First-principles data

With transition-state theory on r2SCAN+rVV10, we obtain for the reaction Hf(MeCp)2Me2 → C14H19Hf* + H* (by C-H scission; Hf(MeCp)2Me2 = dimethylbis(methylcyclopentadienyl)hafnium) at a full inhibitor layer of aniline (bound by aniline → C6H6N* + ½ H2; 1.9 per nm²) on bare Ru(0001) (1.57 nm² cell, gas at 10 Pa) (remark: not checked against measurements; with estimated vibrations) a log10 of the frequency factor for reaction of the adsorbed molecule in s⁻¹ at 250 °C of 11.2, a base-10 logarithm of the unimolecular rate constant from the adsorbed state in s⁻¹ at 250 °C of 11.6, a log10(k_rev/s⁻¹) at 250 °C of 6.0 and a base-10 logarithm of the reactive sticking coefficient, 250 °C of 0.0.
Calculations on the reaction C6H6O3P* + H* → PhPO3H2 at a full inhibitor layer of phenylphosphonic acid (bound by PhPO3H2 + OH* → PC6H6O3* + H2O; 3.4 per nm²) on amorphous SiO2 film surface with an areal OH density of 4.1/nm² (lateral cell area: 1.45 nm²) with HSE06-D3(BJ)//r2SCAN+rVV10 (remark: r2SCAN+rVV10 missed its lab check on layers' densities and losses; one patch of a glass that a learned potential made; the saddle may be that of another motion; the slab has a lower form) yield a ΔE‡ of 2.48 eV.
Calculations on the reaction AlHMe2 → AlMe2* + H* (AlHMe2 = hydridodimethylaluminium) at a full inhibitor layer of butanethiol (bound by BuSH → C4H9S* + ½ H2; 6.1 per nm²) on bare Cu(111) (1.48 nm² cell, gas at 10 Pa) with transition-state theory on optB88-vdW//r2SCAN+rVV10 (remark: not checked against measurements; from a constrained structure, not a true saddle; the top may be a constrained point on the way into the layer; with estimated vibrations) yield a base-10 logarithm of the unimolecular rate constant from the adsorbed state in s⁻¹ at 250 °C of -10.9.
Calculations on the reaction Ru(tmm)(CO)3 → C7H5O3Ru* + H* (by C-H scission, and then H2O leaves to the gas; Ru(tmm)(CO)3 = tricarbonyl(trimethylenemethane)ruthenium) at a full inhibitor layer of (dimethylamino)trimethylsilane (bound by SiMe3(NMe2) + H* → SiC3H9* + C2H7N; 2.8 per nm²) on wurtzite CoO(0001) with 5.7 bridging OH per nm² (a model of cobalt's native oxide) (1.40 nm² cell) with r2SCAN+rVV10 (remark: an unconfirmed saddle) yield a QTAIM charge of the reacting Co atom at the transition state of 1.21 e, a QTAIM charge of the reacting O atom at the transition state of -1.23 e, a QTAIM charge of the reacting C atom at the transition state of -0.50 e and a QTAIM charge of the reacting H atom at the transition state of 0.47 e.
With transition-state theory on r2SCAN+rVV10, we obtain for the reaction O-H* + HfCl4 → O-HfCl3* + HCl at a full inhibitor layer of pyridine (bound by pyridine → C5H4N* + H*; 2.0 per nm²) on amorphous MoO3 with 4.1 OH per nm² (a model of molybdenum's native oxide) (1.46 nm² cell, gas at 10 Pa) (remark: not checked against measurements; from a constrained structure, not a true saddle; its electronic state is in doubt; one patch of a glass that a learned potential made; with estimated vibrations) an Arrhenius E_a of the reaction from the adsorbed state at 250 °C of 0.81 eV and a base-10 logarithm of the unimolecular rate constant from the adsorbed state in s⁻¹ at 250 °C of 5.3.
Calculations on the reaction HfCl4 → HfCl3* + Cl* at a full inhibitor layer of isopropanol (bound by iPrOH + OH* → C3H7O* + H2O; 5.0 per nm²) on amorphous HfO2 film surface with an areal OH density of 6.7/nm² (1.19 nm² slab cell, gas phase at 10 Pa) with transition-state theory on r2SCAN+rVV10 (remark: not checked against measurements; from a constrained structure, not a true saddle; includes a rearrangement of the surface; one patch of a glass that a learned potential made; other bonds change too; the product can fall back, so it assumes a further step that takes 1 s; with estimated vibrations) yield a log10 of the net turnover frequency in s⁻¹ at 150 °C, neglecting competing reactions of -10.7, a log10 of the net turnover frequency in s⁻¹ at 250 °C, neglecting competing reactions of -9.0 and a log10 of the net turnover frequency in s⁻¹ at 350 °C, neglecting competing reactions of -8.5.
Calculations on H2 adsorbed on a full inhibitor layer of (dimethylamino)dimethyl(octyl)silane (bound by SiMe2(nOct)(NMe2) → SiC12H28N* + ½ H2; 1.1 per nm²) on clean TiN(100) (lateral cell area: 1.78 nm²) with r2SCAN+rVV10 (remark: the reference surface relaxed to a lower form) yield a shortest hydrogen–titanium distance, from the molecule to the surface of 2.15 Å and a net molecular charge in the adsorbed state (Bader partitioning) of -0.02 e.
With r2SCAN+rVV10, we obtain for Mo(CO)6 adsorbed on a full inhibitor layer of (dimethylamino)dimethyl(octyl)silane (bound by SiMe2(nOct)(NMe2) → SiC11H26N* + CH3*; 1.3 per nm²), less one molecule per cell, on bare W(110) slab (lateral cell area: 1.48 nm²) (remark: not checked against measurements) an adsorption energy of the intact molecule, negative when bound of -0.64 eV.